Calculated properties

Na5LiSe6 (space group Amm2) / PBEsol / N(E) within ~0.4 eV of E_F 0.326 states/eV per atom
Nb4CoSi (space group P4/mcc) / LDA / N(E) within ~0.4 eV of E_F 0.942 states/eV per atom
HfVN2 (space group P3m1) / vdW-DF-cx / N(E) within ~0.4 eV of E_F 0.563 states/eV per atom
HfTa2Nb4N7 (space group Cm), ε_biax = +1% in the (001) plane / PBE / N(E) within ~0.4 eV of E_F 0.376 states/eV per atom / energy relative to the unstrained structure 3.268 meV/atom / average in-plane normal stress (+ tensile, − compressive) 4.860 GPa